Computed values

r²SCAN predicts that SiGe (F-43m) with Cd on 3.12% of the Ge sites (7.3×10²⁰ cm⁻³) (ordered alloy, periodic array of neutral dopants, at the undoped r2SCAN lattice, no spin-orbit coupling) (remark: the same calculation in HSE06 missed its lab check) has a theoretical dopant-induced band-gap change ΔE_g between host-derived band edges of -0.265 eV.

HSE06 on r2SCAN geometries predicts that an O atom (bonded to 2 Ga and 1 Zn; 2.39 Å from the defect) at interstitial H (charge +1; as a hydroxyl; nearest metals Ga at 2.4 Å, Ga at 2.4 Å, Ga at 2.4 Å, Ga at 2.5 Å and Ga at 2.9 Å) in amorphous Ga-Zn-O with Ga:Zn = 5:1 (remark: such values missed their lab check; a learned potential made the glass) has an electric quadrupole coupling constant C_Q of the O-17 nucleus of 5.85 MHz.

ωB97M-V/C-PCM//B3LYP-D4 with no outer waters gives the aqueous reaction [WO₃(OH)]⁻ + C₂H₆O₂ → [WO₂(C₂H₄O₂)(OH)(H₂O)]⁻ (ligand, in any protonation state: ethylene glycol) (remark: not checked against measurements, and ωB97M-V/SMD's mean absolute error on binding constants is 9.3 log units) a log_10 K (25 °C) of 1.4.

HSE06 + one-dimensional multiphonon theory gives a P-on-N substitution adjacent to a Ga vacancy in wurtzite GaN [P6₃mc] (net spin 0 μB at charge -1 and 1 μB at charge -2) (remark: the same atoms are lower as another defect; a lower electronic state was found; such values missed their lab check badly, and real capture can be far faster) a direct nonradiative multiphonon electron capture cross section at T = 300 K, initial charge state -1 of 3.7e-19 cm², a direct nonradiative multiphonon electron capture cross section at T = 150 K, initial charge state -1 of 8.1e-20 cm², a direct nonradiative multiphonon electron capture cross section at T = 450 K, initial charge state -1 of 7.2e-19 cm², a direct multiphonon electron capture coefficient at 300 K for the defect in charge state -1 of 9.6e-12 cm³/s and an E_σ for electron capture near 300 K, initial charge state q = -1 of 0.05 eV.

DD-r2SCAN gives a Ba-on-Zr substitution in monoclinic ZrO₂ (net spin 1 μB at charge +1 and 0 μB at charge 0) (remark: the same atoms are lower as another defect; the host also self-traps holes; from an extrapolated curve; such barriers missed their lab check, and real ones can be far lower) a classical barrier to hole trapping by the defect in charge state 0, from configuration-coordinate curves of 0.00 eV and a Marcus barrier for hole capture in charge state 0 of 0.01 eV.

LAK on r2SCAN geometries gives a Zn atom (neighbours O at 1.86, 1.87 and 1.97 Å; nearest metal Ga at 2.89 Å; 2.34 Å from the defect) at an O vacancy (charge +1; the missing O was bonded to 2 Ga and 1 Zn; nearest metals Ga at 1.9 Å, Zn at 2.3 Å, Ga at 2.4 Å, Zn at 3.1 Å and Ga at 3.5 Å) in amorphous oxide with a metal composition of In:Ga:Zn = 1:1:2 (remark: not checked against measurements; a learned potential made the glass; the isotropic part lacks core polarization; this form is never the stable one in HSE06) a ⁶⁷Zn isotropic hf coupling of 30.7 MHz, a smallest-magnitude principal value of the ⁶⁷Zn hyperfine tensor of 20.2 MHz, a zinc-67 principal hyperfine parameter A of intermediate magnitude of 27.8 MHz and a zinc-67 principal hyperfine parameter A of largest magnitude of 44.2 MHz.

r2SCAN on HSE06 geometries predicts that Sn on Hf's site next to Sn on Hf's site in monoclinic HfO2 [P21/c] (charge -1, spin 1/2, about C1 symmetry, nucleus: O with 2 Sn at 2.05 to 2.43 Å and 2 Hf at 2.16 to 2.22 Å, 2.43 Å from the atom with the most spin) (remark: this charge is never the stable one; in a test radical the isotropic part was over 25% off the all-electron value) has an isotropic ¹⁷O HFCC of -81.4 MHz and an anisotropic ¹⁷O hyperfine coupling constant b (A∥ = a + 2b) of -5.00 MHz.

RPBE//r2SCAN+rVV10 predicts that the reaction AsH2C(CH3)3(g) → AsHC(CH3)3* + H* (dissociative adsorption) at the two atoms of one dimer (bare As and bare As) on bare AlAs (001) slab with a c(4×4)β surface reconstruction (the dimer is the middle one of its block, 1.28 nm² cell) (remark: r2SCAN+rVV10 missed its lab check on barriers; other bonds change too) has a reverse barrier of 0.44 eV.

r²SCAN gives a N-on-P substitution adjacent to a S-on-P substitution in 3C-GaP (charge +1, Cs symmetry, atom: the defect's N, with 4 Ga as neighbours) an Einstein wavenumber ν̃_E in the stiffest direction with the remaining atoms held fixed of 492 1/cm, a ν̃_E (intermediate-stiffness axis, all other atoms fixed) of 462 1/cm and a lowest principal Einstein frequency of the atom with the rest of the lattice held fixed of 444 1/cm.

r2SCAN with half a core hole gives an O atom (neighbours Zn at 1.86 Å (which has 3 O), In at 2.15 Å (6 O), In at 2.17 Å (6 O), In at 2.31 Å (5 O); 2.54 Å from the defect) at an O vacancy (charge 0; the missing O was bonded to 2 In, 1 Ga and 1 Zn; nearest metals Ga at 1.7 Å, In at 2.1 Å, In at 2.4 Å, Zn at 2.7 Å and Zn at 2.9 Å) in amorphous oxide with a metal composition of In:Ga:Zn = 2:1:3 (1 eV broadening, energy scale calibrated to ZnO's measured peak) (remark: not checked against measurements; a learned potential made the glass; it may ionize in a larger cell) a X-ray absorption cross-section σ at O K-edge peak 1 of 3 of 1.34 Mb, an O K-edge XAS peak cross-section (peak 2 of 3) of 0.74 Mb and an O K-edge XANES intensity at the top of peak 3 of 3 (as a cross section) of 0.73 Mb.

r2SCAN on HSE06 geometries gives C on N's site next to interstitial H in h-BN [P63/mmc] (at the measured lattice, charge -1, spin 1/2, about C3v symmetry, nucleus: N with 3 B at 1.43 to 1.48 Å, 2.3 Å from the atom with the most spin, mean of 3 alike) (remark: this charge is never the stable one; in a test radical the isotropic part was over 25% off the all-electron value) a ¹⁴N Fermi contact hyperfine constant of 4.79 MHz and an axial part b of the ¹⁴N hyperfine interaction (A∥ = a_iso + 2b) of 0.92 MHz.

r2SCAN on HSE06 geometries predicts that a Pd-on-Si substitution in 4H-SiC [P6₃mc] (4H polytype, charge +1, spin 1/2, on the hexagonal site of Si, about C3v symmetry, nucleus: C with 4 Si at 1.88 to 1.89 Å, 2.95 Å from the atom with the most spin, mean of 3 alike) has a local spin population from Voronoi analysis of 0.025 electrons.

optB88-vdW//rev-vdW-DF2 predicts that the reaction H2O* + F* → HF* + OH* on Al/Cu-terminated θ-CuAl2(101) (remark: the same calculation in rev-vdW-DF2 missed its lab check; a lower minimum lies just before the saddle) has an activation barrier with respect to the separately adsorbed reactants of 0.70 eV.

r2SCAN+rVV10 gives rock salt AlN with Zn on 8.33% of the cation sites and Ge on 8.33% of the cation sites (stress-free, one quasi-random Al40Zn4Ge4N48 cell) (remark: not checked against measurements) an a of 4.070 angstrom.

TASK predicts that an Al-vacancy defect near the interface of pseudomorphically strained Al₀.₅Ga₀.₅N on GaN(0001) (4.1 Å into the Al0.5Ga0.5N from interface 1, the Ga face, (0001), of GaN against Al0.5Ga0.5N, at a site bonded to 4 N) (remark: one site in one model; the same calculation in HSE06 missed its lab check) has an effective correlation energy U for defect charge q = -1 of 0.45 eV and an effective correlation energy U for defect charge q = -2 of 0.28 eV.

r²SCAN gives an In atom (bonded to 5 O; 3.95 Å from the defect) at an O vacancy holding one H (charge -1; as H on metal; the missing O was bonded to 2 In and 2 Ga; nearest metals In at 1.6 Å, In at 2.0 Å, Ga at 2.2 Å, Ga at 3.0 Å and Ga at 3.3 Å) in amorphous In-Ga-O with In:Ga = 2:1 (remark: not checked against measurements; a learned potential made the glass; it may ionize in a larger cell; metals trap two of the electrons, and in HSE06 such forms are almost never as stable as charge +1; includes a lasting rearrangement of the glass; without the cell's charged background, about 0.2 eV higher per unit of positive charge; with the core hole its sign may differ) an initial-state In 1s binding energy relative to the average for indium in the defect-free film of 0.24 eV and an initial-state In 1s core-level binding energy shift relative to the same atom in the defect-free structure of -0.34 eV.

r2SCAN+rVV10 predicts that the reaction Ge-Se + HF → Ge-F + H-Se of one molecule with one Ge-Se bond in amorphous GeSe network (at one 2.55 Å bond picked for a low transition state, with the attacked Ge bonded to 2 Se, and the leaving Se to 2 Ge at an angle of 107° to the bond, at the transition state) (remark: a learned potential made the glass; the attacked bond doesn't fully break) has an imaginary frequency (rest of the glass fixed) of 378 1/cm, a distance between the attacked Ge and the leaving Se of 2.70 angstrom, a Ge–F distance (attacked atom to the molecule's F) of 2.23 angstrom, a distance between the F of the molecule and the transferred H of 1.25 angstrom and a distance d(Se–H) between the leaving and transferred atoms of 1.66 angstrom.

RPBE//rev-vdW-DF2 gives Al(C2H5)3 adsorbed on Al/Rh-terminated RhAl(110) precovered with 9.9 F per nm² (1.01 nm² cell) (remark: the same calculation in rev-vdW-DF2 missed its lab check on clean surfaces; the surface itself rearranges; the layer rearranges into a lower form than its reference; it may split as it lands; the layer has a lower arrangement that the search missed; the search may have missed a lower arrangement of the layer; may include a further rebuilding of the surface; it binds differently on the clean surface) an adsorption energy penalty vs. the clean surface (positive = weaker binding) of -0.23 eV.

r2SCAN+rVV10 predicts that the reaction Si-CH3 + CH3OH → Si-OCH3 + CH4 of one molecule with one Si-CH3 bond in OSG network (SiCOH) of composition Si₂₂C₂₂O₃₃H₆₆ with as many CH3 groups as silicon atoms (at one 1.84 Å bond picked as typical, with the attacked Si bonded to 3 O and 1 C, and the leaving C to 3 H and 1 Si at angles of 110°, 111° and 112° to the bond, with the molecule beside it, before it reacts) (remark: the glass is a bond-switching model) has a Bader charge on Si at the site of attack of 3.15 e, a Bader charge on the leaving C atom of -0.80 e, a Bader effective charge of the O atom originating from the molecule of -1.20 e and a Bader charge q(H) of the transferred atom of 0.63 e.

r2SCAN+rVV10 on r2SCAN geometries predicts that interstitially incorporated Rh in amorphous Ge₂As₃Se₅ (Fermi level at mid-gap) (remark: not checked against measurements; a learned potential made the glass; no lower charge was tried; the guest binds to a flaw of the glass in some cells) has an energetically favoured charge state of -1 e.

DD-r2SCAN predicts that a Nb-on-Cd substitution in zinc blende CdTe (net spin 1 μB at charge +2 and 2 μB at charge +1) has a (+2/+1) CTL above the VBM of 0.16 eV and a (+2/+1) CTL below the CBM of 1.64 eV.

DD-r2SCAN gives a F-on-O substitution adjacent to a Sr-on-Hf substitution in Hf1 O4 Zr1 [Pc] (an ordered alloy, in its lowest form at each charge) (remark: not checked against measurements) a lowest principal value of the elastic dipole tensor for q = -1, E_F = E_VBM (positive = expansive) of 14.8 eV, an intermediate principal value of the force dipole tensor (elastic dipole, positive for dilation of the crystal) in the -1 charge state, E_F at the valence band top of 17.2 eV and a maximum eigenvalue of the elastic dipole tensor P_ij for q = -1 and E_F = E_VBM (positive = expansive) of 24.5 eV.

rev-vdW-DF2 gives the band of the bend of OH bonded to Ga (the lower in wavenumber of 2 such; one mode per cell) at the reacting site before the step O-H* + O-AlMe2* → (O)2AlMe* + CH4 (earlier: AlMe3 monomer binds at O-H and loses Me as CH4) on OH-terminated amorphous InGaZnO₄ (6.9 OH nm⁻²) (1.2 nm² cell) (remark: such values missed their lab check in r2SCAN+rVV10; one small patch, and a learned potential made the glass) an ω_harm of 845 1/cm.

r²SCAN predicts that tetragonal O2 Si1 [P4₁2₁2] (α-cristobalite structure, in shear on (001) along [010], other stresses relaxed) has a strain normal to the shear plane at 6.1% shear strain of 0.0 % and a strain normal to the shear plane at 6.6% shear strain of 0.3 %.